Simulation summary

Task: estimate the HSE06 result for hexagonal MgMoN2 in P6_3mc, hexagonal.
Answer: computed smallest direct gap 2.108 eV and optical transition energy (median) 5.155 eV

Task: estimate the OFR2 result for monoclinic Rb2Au2SeS5 in C2, monoclinic (constrained to the K2Au2SeS5 lattice).
Answer: computed smallest direct gap 1.800 eV

Q: What does HSE06+D3(BJ) give for monoclinic SnBr2I2 in C2/c, monoclinic (at p = 1 GPa)?
A: The computed smallest direct gap is 2.941 eV.

Task: estimate the HSEsol+SOC result for trigonal Hf3Pt2NiGe3 in P3m1, trigonal.
Answer: computed smallest direct gap 1.643 eV and directional harmonic mean hole mass ⟨1/m_h*⟩⁻¹ 0.410 mₑ

Task: estimate the DD-r2SCANH result for monoclinic CH7N7O4 in Pc, monoclinic (at p = 2 GPa).
Answer: computed smallest direct gap 5.431 eV

Task: estimate the HSE06 result for corundum-type In2O3 in R-3c (+1.5% shear strain between [0001] and [1-100]).
Answer: computed smallest direct gap 2.763 eV, energy relative to the unstrained structure 0.664 meV per atom and shear stress component 1.003 GPa
Measurements on unstrained In2O3 (cubic, Ia-3) find a band gap of 2.8 eV.

Task: estimate the HISS+SOC result for triclinic C10H12Sb2O4 in P-1, triclinic.
Answer: computed smallest direct gap 4.994 eV

Task: estimate the LDA result for trigonal Ba2CdBr6 in P-31m, trigonal.
Answer: computed smallest direct gap 2.836 eV

Task: estimate the HSE06 result for rhombohedral In2Ga5P3As4 in R3m, rhombohedral (at p = 3 GPa).
Answer: computed smallest direct gap 1.245 eV

Q: What does HSE06 give for rhombohedral Ga3AlAs3Sb in R3m, rhombohedral (-2.4% (0001) biaxial strain)?
A: The computed smallest direct gap is 0.719 eV, the energy relative to the unstrained structure is 14.83 meV per atom and the mean biaxial stress (tension positive) is -4.199 GPa.

Q: What does evGW0@r2SCAN give for rhombohedral CdHfF6 in R-3, rhombohedral (at p = 6 GPa)?
A: The computed smallest direct gap is 10.00 eV.

Task: estimate the r2SCAN0 result for monoclinic C2I4O2Pt2 in C2/c, monoclinic (at p = 4 GPa).
Answer: computed smallest direct gap 3.224 eV

Task: estimate the HSE06 result for tetragonal B2Sc3N4P in I-4m2, tetragonal.
Answer: computed smallest direct gap 1.273 eV

Task: estimate the HSE06 result for orthorhombic LiTaO3 (lithium tantalate) in Pnma, orthorhombic.
Answer: computed smallest direct gap 4.155 eV
When LiTaO3 (R3c) is measured, the smallest direct gap is 4.9 eV (298 K).

Task: estimate the HSE06 result for rhombohedral MgIn2SiSe6 in R-3, rhombohedral.
Answer: computed smallest direct gap 0.973 eV

Task: estimate the HSE06 result for a two-dimensional crystal of HfSn2Se6.
Answer: computed smallest direct gap 1.571 eV